Computed values

When monoclinic K3MgCuBiO6 in C2, no. 5 is calculated with DFT-PBEsol, the magnetic moment is 0.08 μB per atom.

When orthorhombic Eu2NiPdZn2Al4 in Amm2, no. 38 is calculated with WC, the magnetic moment is 1.37 μB per atom.

When TiPtAl2 in Fm-3m is calculated with r2SCAN+D3(BJ)-ATM, the magnetic moment is 0.56 μB per atom.

We ran DFT-PBEsol on K3Pr2YS6 in C2/m and found that its magnetic moment is 0.33 μB per atom.